First-principles data

With r2SCAN+rVV10, we obtain for a reconstructed, initially clean β-Si3N4(0001) slab with 3 Br substituted for each of 2.7 N atoms per nm² (1.50 nm² cell) (remark: a rebuilt layer, which a real surface needn't reach) a valence-band maximum (VBM) of the upper half-slab on the absolute vacuum scale of -6.44 eV and a LUMO energy of the top half of the slab with respect to the vacuum level of -2.56 eV.

With HSE06//r2SCAN+rVV10, we obtain for fluorinated α-Al2O3(0001) (15.3 bridging F/nm²) after adsorption of 5.8 HF/nm² (1.37 nm² cell) (remark: a rebuilt layer, which a real surface needn't reach) a valence-band maximum (VBM) of the upper half-slab on the absolute vacuum scale of -8.71 eV and a LUMO energy of the top half of the slab with respect to the vacuum level of -1.17 eV.

Calculations on the germanium (111) surface, fully hydrogen-terminated with one H per top Ge atom, after adsorbing 1.6 HF per nm² (1.25 nm² cell) with r2SCAN+rVV10 (remark: a rebuilt layer, which a real surface needn't reach; this method missed its lab check on level shifts) yield a valence-band maximum (VBM) of the upper half-slab on the absolute vacuum scale of -5.13 eV and a LUMO energy of the top half of the slab with respect to the vacuum level of -4.30 eV.

With HSE06//r2SCAN+rVV10, we obtain for hydroxylated m-ZrO2(001) (7.5 bridging OH/nm²) after adsorption of 3.7 HF/nm² (1.07 nm² cell) a valence-band maximum (VBM) of the upper half-slab on the absolute vacuum scale of -8.21 eV and a LUMO energy of the top half of the slab with respect to the vacuum level of -2.77 eV.

Calculations on GeO2(110) (rutile, initially clean) + 8.4 HCl(ads) per nm² (1.07 nm² cell) with r2SCAN+rVV10 (remark: sensitive to the slab's thickness) yield a valence-band maximum (VBM) of the upper half-slab on the absolute vacuum scale of -7.10 eV and a LUMO energy of the top half of the slab with respect to the vacuum level of -5.47 eV.

With HSE06//r2SCAN+rVV10, we obtain for tetragonal SrTiO3(001) (SrO termination), clean at the outset, after O→Br exchange of 2.5 O per nm² with 2 Br per O removed (1.21 nm² cell) (remark: a rebuilt layer, which a real surface needn't reach) a valence-band maximum (VBM) of the upper half-slab on the absolute vacuum scale of -7.48 eV and a LUMO energy of the top half of the slab with respect to the vacuum level of -4.15 eV.

Calculations on initially bare bixbyite Y2O3(111), after replacing 9.3 O per nm² by S (1.94 nm² cell) with r2SCAN+rVV10 (remark: a rebuilt layer, which a real surface needn't reach) yield a valence-band maximum (VBM) of the upper half-slab on the absolute vacuum scale of -6.12 eV and a LUMO energy of the top half of the slab with respect to the vacuum level of -3.29 eV.

With HSE06//r2SCAN+rVV10, we obtain for a rearranged form of fluorinated hexagonal La2O3(0001), with F, after adsorbing 1.7 HF per nm² (1.20 nm² cell) (remark: a rebuilt layer, which a real surface needn't reach) a valence-band maximum (VBM) of the upper half-slab on the absolute vacuum scale of -6.93 eV and a LUMO energy of the top half of the slab with respect to the vacuum level of -0.93 eV.

With r2SCAN+rVV10, we obtain for initially bare a-InGaZnO4 with 3.4 HCl adsorbed per nm² (1.16 nm² cell) (remark: a rebuilt layer, which a real surface needn't reach; one patch of a glass that a learned potential made) a valence-band maximum (VBM) of the upper half-slab on the absolute vacuum scale of -7.13 eV and a LUMO energy of the top half of the slab with respect to the vacuum level of -4.95 eV.

Calculations on initially bare GaN(10-10) with 4.1 N per nm² removed and 3 F put in place of each (0.99 nm² cell) with r2SCAN+rVV10 yield a valence-band maximum (VBM) of the upper half-slab on the absolute vacuum scale of -8.11 eV and a LUMO energy of the top half of the slab with respect to the vacuum level of -5.17 eV.

Calculations on GaAs (110) surface, bare before adsorption, with 17.7 × 10¹⁴ Cl atoms/cm² adsorbed (1.35 nm² cell) with HSE06//r2SCAN+rVV10 (remark: a rebuilt layer, which a real surface needn't reach; r2SCAN+rVV10 missed its lab check on level shifts) yield a valence-band maximum (VBM) of the upper half-slab on the absolute vacuum scale of -7.37 eV and a LUMO energy of the top half of the slab with respect to the vacuum level of -5.62 eV.

With HSE06//r2SCAN+rVV10, we obtain for 14.9 HCl nm⁻² on initially bare 4H-SiC(11-20) (1.07 nm² cell) (remark: a rebuilt layer, which a real surface needn't reach; r2SCAN+rVV10 missed its lab check on level shifts) a valence-band maximum (VBM) of the upper half-slab on the absolute vacuum scale of -7.75 eV and a LUMO energy of the top half of the slab with respect to the vacuum level of -3.75 eV.

With HSE06//r2SCAN+rVV10, we obtain for InP (110) surface, bare before adsorption, with 24.5 × 10¹⁴ O atoms/cm² adsorbed (1.47 nm² cell) (remark: a rebuilt layer, which a real surface needn't reach; r2SCAN+rVV10 missed its lab check on level shifts) a valence-band maximum (VBM) of the upper half-slab on the absolute vacuum scale of -7.68 eV and a LUMO energy of the top half of the slab with respect to the vacuum level of -5.54 eV.

Calculations on α-quartz SiO2(0001) with 9.7 F per nm², after adsorption of 1.4 HF per nm² (1.44 nm² cell) with r2SCAN+rVV10 (remark: a rebuilt layer, which a real surface needn't reach) yield a valence-band maximum (VBM) of the upper half-slab on the absolute vacuum scale of -8.18 eV and a LUMO energy of the top half of the slab with respect to the vacuum level of -1.90 eV.

With r2SCAN+rVV10, we obtain for initially clean Si(100)-p(2×2) with buckled dimers after adsorption of 6.8 S atoms per nm² (1.18 nm² cell) (remark: a rebuilt layer, which a real surface needn't reach; this method missed its lab check on level shifts) a valence-band maximum (VBM) of the upper half-slab on the absolute vacuum scale of -5.96 eV and a LUMO energy of the top half of the slab with respect to the vacuum level of -4.77 eV.